DFT results

[rev-vdW-DF2//r2SCAN+rVV10] amorphous SiO₂ with 4.1 OH per 100 Å² of surface, reaction [C2H2N3]* + Ru(EtCp)2 → EtCp* + [C2H2N3]Ru(EtCp) (Ru(EtCp)2 = bis(ethylcyclopentadienyl)ruthenium) at a full inhibitor layer of 1,2,4-triazole (bound by triazole + OH* → C2H2N3* + H2O; 3.4 per nm²), less one molecule per cell,, in-plane cell area 1.45 nm² (remark: not checked against measurements; one patch of a glass that a learned potential made; the by-product is still bonded; the slab has a lower form): energy of the intermediate complex still containing the by-product with respect to the isolated reactants = 1.28 eV
[rev-vdW-DF2] SiHOH(ads) → OH(ads) + SiH(ads) on Si-terminated t-WSi₂(112) (remark: not checked against measurements): reaction energy at infinite separation of the adsorbed species = -0.30 eV
[rev-vdW-DF2//r2SCAN+rVV10] bare C54-TiSi2(001), reaction HfCp2Me2 → C12H15Hf* + H* (by C-H scission; HfCp2Me2 = bis(cyclopentadienyl)dimethylhafnium), 1.57 nm² cell (remark: not checked against measurements; its electronic state is in doubt; other bonds change too; the slab has a lower form): ΔE_rxn (separated reactants → adsorbed products) = -0.85 eV
[optB88-vdW//rev-vdW-DF2] the reaction SiHI2* → SiI2* + H* on Si-terminated NbSi2(10-12) (remark: not checked against measurements; the surface itself rearranges): reaction energy at infinite separation of the adsorbed species = -0.22 eV
[optB88-vdW//rev-vdW-DF2] the reaction SiHOCH3* → SiOCH3* + H* on Si-terminated HfSi(210) (axes b < c < a) (remark: not checked against measurements): reaction energy at infinite separation of the adsorbed species = 0.29 eV
[rev-vdW-DF2] elementary step NH₂* + O* → NH* + OH* on β-Mo₂N(001) with mixed Mo/N termination (remark: not checked against measurements): reaction energy at infinite separation of the adsorbed species = 0.08 eV
[rev-vdW-DF2] CH₃C(CH)O* + O* → CH₃C(C)O* + OH* on Rh(111) (remark: not checked against measurements): reaction energy at infinite separation of the adsorbed species = 0.28 eV
[RPBE//rev-vdW-DF2] reaction Ni(Me-amd)* → Ni(CH3NC(CH3)NCH2)* + H* on Ni-terminated δ-Ni2Si(100) (axes b < a < c), Me-amd: N,N'-dimethylacetamidinate (remark: this method puts whole depositions too far uphill): reaction energy at infinite separation of the adsorbed species = 0.35 eV
[RPBE//r2SCAN+rVV10] Ir(111) with 1.0 Cl per nm² on its terrace, etch step *IrCl2 + *Cl → IrCl3(g) (the Ir is an adatom, and takes Cl from the terrace), 1.02 nm² cell (remark: not checked against measurements; the initial surface has a lower form): reaction energy to the adsorbed product in its most stable configuration found = -0.14 eV
[ωB97M-V//r2SCAN+rVV10] GaAs(110), with one OH on each top Ga and one H on each top As, etch step *Ga + *AsH2 + HCl(g) → *Ga-Cl + AsH3(g) (HCl turning AsH2 into AsH3; once the site has reacted with 1 HCl), 1.35 nm² slab cell (remark: not checked against measurements; a surface atom is also pulled from its site; the surface is metastable, as it has a lower form): energy of reaction between the separated reactants and the separated products = 0.14 eV, reaction energy to the adsorbed products, referenced to the separated reactants, excluding desorption = 0.03 eV
[r2SCAN+rVV10] clean (0001) surface of ruthenium, reaction EtOH → C2H5O* + H* (by C-H scission; EtOH = ethanol), in-plane cell area 1.01 nm² (remark: not checked against measurements): ΔE_rxn (separated reactants → adsorbed products) = -1.32 eV
[r2SCAN+rVV10//rev-vdW-DF2] the reaction CHCHCO* + O* → CCHCO* + OH* on Co(0001) (remark: not checked against measurements): reaction energy at infinite separation of the adsorbed species = 0.33 eV
[optB88-vdW//r2SCAN+rVV10] amorphous InGaZnO₄ with 6.9 OH per 100 Å² of surface, reaction Ru(tmm)(CO)3 → Ru(tmm)(CO)2* + CO (Ru(tmm)(CO)3 = tricarbonyl(trimethylenemethane)ruthenium), in-plane cell area 1.16 nm² (remark: not checked against measurements; one patch of a glass that a learned potential made; the slab has a lower form): ΔE_rxn (separated reactants → adsorbed products) = 0.20 eV, E(separated products) − E(separated reactants) = 0.38 eV, desorption energy of the gaseous by-product = 0.18 eV
[r2SCAN+rVV10] otherwise H-covered GaN(0001), with one Al atom in the nearest like top site that isn't bonded to the site, reaction NH2* + H* → NH3(g) (recombinative desorption) at two neighbouring top atoms (Ga-NH2 and Ga-H), H on three top atoms in four, 1.05 nm² cell (remark: not checked against measurements; the surface rearranged as it relaxed): reaction energy with products at infinite separation = 2.87 eV, reaction energy to the adsorbed products, before desorption = 1.11 eV, desorption energy of the gaseous product = 1.76 eV
[r2SCAN+rVV10//rev-vdW-DF2] Ni(CH₂CHCH)* → Ni* + CH₂CHCH* on the Si-terminated (111) surface of NiSi₂ (remark: this method puts whole depositions too far uphill): reaction energy at infinite separation of the adsorbed species = -0.44 eV
[r2SCAN+rVV10] silicon (100) surface in the 2×1 reconstruction with one hydrogen atom at each end of every dimer, etch step (*Si)SiBr3 + HBr(g) → *SiH + SiBr4(g) (HBr breaking the last Si-Si back bond; once the site has reacted with 2 HBr), A_cell = 1.18 nm² (remark: not checked against measurements; may include the relief of strain in an etched pit): net energy change from isolated reactants to isolated products = -0.91 eV, E(adsorbed products) − E(separated reactants) = -1.32 eV, desorption energy of the gas-phase product = 0.41 eV
[HSE06-D3(BJ)//r2SCAN+rVV10] otherwise H-covered Ge(110), reaction Ge2H6(g) → GeH3* + GeH3* (dissociative adsorption) at two bonded surface atoms (bare Ge and bare Ge), 1.36 nm² cell (remark: not checked against measurements; other bonds change too; the product isn't quite the equation's): reaction energy relative to the separated reactants = -0.74 eV
[rev-vdW-DF2] the reaction PF3* → PF2* + F* on Al/Rh-terminated RhAl(110) (remark: not checked against measurements): reaction energy at infinite separation of the adsorbed species = -0.20 eV
[RPBE//rev-vdW-DF2] reaction acac* → CH3C(CH)O* + CH3CO* on Al/Co-terminated CoAl(110), acac: acetylacetonate (remark: not checked against measurements): reaction energy at infinite separation of the adsorbed species = -0.33 eV
[rev-vdW-DF2] reaction Ta((CH3)3CN)* → Ta(CH3C(CH2)(CH3)N)* + H* on N-terminated ε-TaN(10-11) (remark: this method puts whole depositions too far uphill): reaction energy at infinite separation of the adsorbed species = -0.99 eV
[HSE06-D3(BJ)//r2SCAN+rVV10] amorphous WO3 with 4.1 OH per nm² (a model of tungsten's native oxide), reaction O-H* + Hf(MeCp)2Me2 → O-Hf(MeCp)2Me* + CH4 (Hf(MeCp)2Me2 = dimethylbis(methylcyclopentadienyl)hafnium), 1.46 nm² cell (remark: not checked against measurements; one patch of a glass that a learned potential made): ΔE_rxn (separated reactants → adsorbed products) = -3.13 eV, E(separated products) − E(separated reactants) = -2.93 eV, desorption energy of the gaseous by-product = 0.20 eV
[optB88-vdW//rev-vdW-DF2] cyclo[C(O)CH₂CHCHCHCHCH₂CH]* + * → cyclo[C(O)CH₂CHCHCHCHCHCH]* + H* over Cu(111) (remark: not checked against measurements): reaction energy at infinite separation of the adsorbed species = 0.11 eV
[r2SCAN on r2SCAN+rVV10 geometries] a-Si:H with 10 at.% H (H₁₂Si₁₀₈ model), reaction Si-H + H2 → Si-H + H2 of one molecule with one Si-H bond, lowest value found among bonds of this type (remark: the same calculation in r2SCAN+rVV10 missed its lab check on reaction energies; a learned potential made the glass; some cells of the glass have a lower form; an exchange, so it measures only a rearrangement of the glass): reaction energy (relative to the gas-phase molecule and pristine glass, by-product in the gas phase, negative if exothermic) = 0.00 eV
[RPBE//rev-vdW-DF2] cleavage of hydrogen from surface-bound CH₂CNCH, with CH₂CNC and H both staying adsorbed, on RuAl(100) terminated by aluminum (remark: not checked against measurements): reaction energy at infinite separation of the adsorbed species = 0.76 eV
[r2SCAN+rVV10] amorphous HfO₂ with 6.7 OH per 100 Å² of surface, reaction [C2H5O]* + HfCl4 → Cl* + [C2H5O]HfCl3 at a full inhibitor layer of ethanol (bound by EtOH + OH* → C2H5O* + H2O; 5.9 per nm²), in-plane cell area 1.19 nm² (remark: not checked against measurements; in the adsorbed product the ligand only bridges to the surface; one patch of a glass that a learned potential made): ΔE_rxn (separated reactants → adsorbed products) = -1.24 eV
[ωB97M-V//r2SCAN+rVV10] amorphous Al₂O₃ with 7.2 OH per 100 Å² of surface, reaction GaCl3 → GaCl2* + Cl*, in-plane cell area 1.11 nm² (remark: not checked against measurements; one patch of a glass that a learned potential made; other bonds change too; the slab has a lower form): ΔE_rxn (separated reactants → adsorbed products) = -1.99 eV
[rev-vdW-DF2 on r2SCAN+rVV10 geometries] a-HfAl₂O₅, reaction Hf-O + HF → Hf-F + H-O of one molecule with one Hf-O bond, one scissile bond of 2.12 Å picked for a low-energy TS, attacked Hf centre bearing 6 O, departing O bearing 2 Al and 1 Hf at 100° and 106° to the scissile bond (remark: the same calculation in r2SCAN+rVV10 missed its lab check on reaction energies; a learned potential made the glass; the search is unsure in glasses with a metal; the molecule falls apart with no barrier; the attacked bond doesn't fully break): ΔEr with respect to the isolated gas molecule and the empty glass host (exothermic if < 0) = -0.40 eV
[rev-vdW-DF2] Al(CH₃)₂ClI* dissociation to Al(CH₃)ClI* + CH₃* on Al₃Ta(110)-Al (remark: this method puts whole depositions too far uphill): reaction energy at infinite separation of the adsorbed species = -0.42 eV
[r2SCAN on r2SCAN+rVV10 geometries] amorphous Si2N2O, reaction Si-O + H2 → Si-H + H-O of one molecule with one Si-O bond, lowest found in a search over such bonds (remark: the same calculation in r2SCAN+rVV10 missed its lab check on reaction energies; a learned potential made the glass): ΔEr with respect to the isolated gas molecule and the empty glass host (exothermic if < 0) = 0.04 eV
[optB88-vdW//rev-vdW-DF2] elementary step TiNCl₃* → TiCl₃* + N* over the TiN(100) facet terminated by both nitrogen and titanium (remark: this method puts whole depositions too far uphill): reaction energy at infinite separation of the adsorbed species = 2.57 eV
[r2SCAN+rVV10//rev-vdW-DF2] bond-breaking step that turns adsorbed SiHCH₂CHCH₂ into adsorbed SiCH₂CHCH₂ plus hydrogen adatom on Co/Si-terminated CoSi(100) (remark: not checked against measurements; the slab's lower magnetic state isn't used): reaction energy at infinite separation of the adsorbed species = 0.31 eV
[r2SCAN+rVV10] H-covered Si₀.₅Ge₀.₅(100) surface (2×1, 1 H on each dimer atom), etch step (*Ge)Si(OH)3 + H2O(g) → *GeH + Si(OH)4(g) (H2O breaking the last Si-Ge back bond; once the site has reacted with 2 H2O), initial coordination shell of the reacting Si: 3 O at 1.63, 1.64 and 1.64 Å plus 1 Ge at 2.39 Å, scissile bond 2.39 Å, supercell area 1.22 nm² (remark: not checked against measurements; may include the relief of strain in an etched pit; one random arrangement of the alloy): net energy change from isolated reactants to isolated products = -0.90 eV, E(adsorbed products) − E(separated reactants) = -1.30 eV, desorption energy of the gas-phase product = 0.41 eV